Computed values

DFT-PBE run on monoclinic YNbO4 (P21) finished: electron effective mass = 1.97 electron masses
DFT-PBE run on monoclinic In2AlGa3N6 (Cm) finished: electron effective mass = 0.12 electron masses
r²SCAN+D3(BJ) run on Mo3S4SeTe (Cm), sheet, 3 layers finished: electron effective mass = 0.52 electron masses
vdW-DF-cx run on tetragonal In4AlP2As3 (I-4m2) finished: electron effective mass = 0.04 electron masses
DFT-PBEsol run on monoclinic MgGeO3 (C2/m) finished: electron effective mass = 0.34 electron masses
DFT-r2SCAN run on tetragonal BaSrS3 (I41md) (remark: doubtful) finished: electron effective mass = 0.66 electron masses
rev-vdW-DF2 run on PtPdSe2S2 (Pc), sheet, 1 layer finished: electron effective mass = 0.83 electron masses
DFT-PBE run on cubic ordered Sn0.25Si0.75C (P-43m) finished: electron effective mass = 0.56 electron masses
DFT-PBE run on GaAlB2N4 (Cm) finished: electron effective mass = 0.73 electron masses
DFT-PBEsol run on rhombohedral WS2, freestanding sheet, N = 3 layers finished: electron effective mass = 0.66 electron masses
DFT-PBEsol run on monoclinic Al6PSb3As2 (Pm) finished: electron effective mass = 0.15 electron masses
PBE+D3(BJ) run on monoclinic SnPtS3Se (Pm), freestanding sheet, layer number N = 1 finished: electron effective mass = 0.48 electron masses